First-principles data

r2SCAN+rVV10 run on a-Ga17Ge6Sb27Te50 (at.%) (remark: a learned potential made the glass) finished: optical dielectric constant = 16.8, static relative permittivity = 33.6
r2SCAN+rVV10 run on a-SiO2–La2O3–B2O3–P2O5 (66.7 mol% SiO2, 14 mol% La2O3, 12.7 mol% B2O3, 6.7 mol% P2O5) (remark: a learned potential made the glass) finished: optical dielectric constant = 2.56, static relative permittivity = 7.08
r2SCAN+rVV10 run on a-Lu2O3–HfO2–TiO2 (22.7 mol% Lu2O3, 41.7 mol% HfO2, 35.6 mol% TiO2) (remark: a learned potential made the glass) finished: optical dielectric constant = 4.31, static relative permittivity = 18.2
r2SCAN+rVV10 run on an amorphous solid of 31.2% In2O3, 31.2% Ga2O3, 37.5% ZnO by moles (remark: a learned potential made the glass) finished: optical dielectric constant = 4.09, static relative permittivity = 14.0
r2SCAN+rVV10 run on a-Ge28As36S36 (at.%) (remark: a learned potential made the glass) finished: optical dielectric constant = 9.03, static relative permittivity = 12.7
r2SCAN+rVV10 run on amorphous Ta64La36 oxide (remark: a learned potential made the glass) finished: optical dielectric constant = 4.07, static relative permittivity = 20.8
r2SCAN+rVV10 run on amorphous Si oxynitride with 17% N (remark: a learned potential made the glass; the cells have voids) finished: optical dielectric constant = 2.44, static relative permittivity = 4.57
r2SCAN+rVV10 run on a-Al2O3–HfO2 (43.9 mol% Al2O3, 56.1 mol% HfO2) (remark: a learned potential made the glass) finished: optical dielectric constant = 3.47, static relative permittivity = 12.5
r2SCAN+rVV10 run on a-Al2O3–Nb2O5 (79 mol% Al2O3, 21 mol% Nb2O5) (remark: a learned potential made the glass) finished: optical dielectric constant = 3.43, static relative permittivity = 11.8
r2SCAN+rVV10 run on a-In8Ge9As10Te73 (at.%) (remark: a learned potential made the glass) finished: optical dielectric constant = 15.2, static relative permittivity = 35.0
r2SCAN+rVV10 run on amorphous Si58Ca16Ti15Al11 oxide (remark: a learned potential made the glass) finished: optical dielectric constant = 2.72, static relative permittivity = 7.20
r2SCAN+rVV10 run on a-Si0.66Ca0.34O1.23N0.29 (remark: a learned potential made the glass) finished: optical dielectric constant = 2.86, static relative permittivity = 8.25
r2SCAN+rVV10 run on amorphous Hf55Si45 oxide (remark: a learned potential made the glass) finished: optical dielectric constant = 3.21, static relative permittivity = 9.96
r2SCAN+rVV10 run on a-B0.5Si0.5O1.38N0.24 (remark: a learned potential made the glass; the cells have voids) finished: optical dielectric constant = 2.38, static relative permittivity = 4.10
r2SCAN+rVV10 run on amorphous Zr60Ti40 oxide (remark: a learned potential made the glass) finished: optical dielectric constant = 4.96, static relative permittivity = 24.7
r2SCAN+rVV10 run on amorphous Hf77Nb23 oxide (remark: a learned potential made the glass) finished: optical dielectric constant = 4.53, static relative permittivity = 20.7